Simulation summary

According to r2SCAN, Hf1 Ni1 S5 Sr2 (Cmc21) has an electron mass (along a) of 0.81 m_e, an electron mass (along c) of 3.0 m_e and an electron mass (along b) of 9.7 m_e.
According to r2SCAN, Mg1 Se4 Zn3 (I-42m) has an electron mass (in the ab plane) of 0.16 m_e and an electron mass (along c) of 0.16 m_e.
At the r2SCAN level, Na2CaNpF8 (I-4m2) shows an electron mass (in the ab plane) of 39 m_e.
According to r2SCAN+rVV10, CsKPtSe2 (Imm2) has an electron mass (along a) of 0.43 m_e, an electron mass (along b) of 0.73 m_e and an electron mass (along c) of 5.8 m_e.
According to r2SCAN, Co1 H3 Lu1 (Cmcm) has an electron mass (along b) of 0.45 m_e, an electron mass (along a) of 0.55 m_e and an electron mass (along c) of 0.88 m_e.
According to r2SCAN+rVV10, K4Re2OCl10 (I4/mmm) has an electron mass (in the ab plane) of 14 m_e.
According to r2SCAN+rVV10, C6H10Cl2N2 (P-1) has an electron mass (at 5° from [10−1]) of 3.3 m_e, an electron mass (at 21° from [1−10]) of 6.4 m_e and an electron mass (at 9° from [111]) of 11 m_e.
At the r2SCAN+U level, CrO(OH) (Pmn21) shows an electron mass (along c) of 1.4 m_e, an electron mass (along b) of 1.6 m_e and an electron mass (along a) of 3.5 m_e.
According to r2SCAN, Na3 Pu1 S8 Sc3 (R-3m) has an electron mass (in the ab plane) of 5.0 m_e.
At the r2SCAN level, calcium tungstate (Cmc21) shows an electron mass (along a) of 0.88 m_e, an electron mass (along c) of 1.4 m_e and an electron mass (along b) of 4.2 m_e.
According to r2SCAN, O9 Te2 V2 (P21/c) has an electron mass (along a) of 1.3 m_e and an electron mass (along b) of 5.8 m_e.
According to r2SCAN+rVV10, K3 Np2 Pu1 Te6 (C2/m) has an electron mass (along b) of 3.1 m_e and an electron mass (at 3° from a) of 7.5 m_e.